{"compound": "H interstitial defect in amorphous InGaZnO4, cooling rate = 3 K/ps", "system": "mean of the values at the individual sites", "method": "HSE06 + transition-state theory with r²SCAN prefactors", "remark": "a learned potential made the glass; not checked against measurements; leaves out hops that are too fast for the theory, which lowers the mean", "common logarithm of the proton jump frequency in s⁻¹ from one O to another over the lowest barrier, charge state +1, at 400 °C": 8.3}
{"compound": "amorphous Ga-Zn mixed oxide with a molar Ga-to-Zn ratio of 5:1", "system": "O atom (neighbours Ga at 1.83 Å (which has 4 O), Ga at 1.84 Å (5 O), Zn at 2.03 Å (5 O)), no defects, quench no. 4, restructured to lower energy, spectral broadening 1 eV, energy calibration based on the experimental peak position of ZnO", "method": "r²SCAN with half a core hole", "remark": "not checked against measurements; a learned potential made the glass", "cross section at the 1st of 3 maxima in the O K-edge NEXAFS spectrum [Mb]": 1.03, "cross section at the 2nd of 3 maxima in the O K-edge NEXAFS [Mb]": 1.10, "O K-edge XAS peak height (absolute cross section, 3rd of 3 peaks) [Mb]": 1.16}
{"compound": "5-coordinated surface site of GaF3 (01-12)", "system": "reaction Ga(acnac)* + F* + Hacnac(g) → Ga(acnac)2* + HF(g) (acnac = 4-iminopent-2-en-2-olate) at a top Ga atom (originally bonded to 5 F), surface area of 2.01 nm² per cell", "method": "r²SCAN+rVV10", "remark": "not checked against measurements; a state may be metastable", "ΔE of ligand uptake [eV]": 0.33}
{"compound": "α-cristobalite SiO2(101) at a single-silanol coverage of 4.9 groups/nm²", "system": "etch step (*O)SiF3 + HBr(g) → *OH + SiBrF3(g) (HBr breaking the last Si-O back bond; once the site has reacted with 2 HF), simulation cell of 1.63 nm²", "method": "transition-state theory on HSE06-D3(BJ)//r²SCAN+rVV10 with a ωB97M-V cluster correction", "remark": "r2SCAN+rVV10 missed its lab check on barriers; a higher saddle may lie on the way; the saddle covers only a later part of the step", "log10(k/s⁻¹) for barrier crossing from the adsorbed state at 25 °C": -9.3, "log10(k/s⁻¹) for barrier crossing from the adsorbed state at 250 °C": 0.3}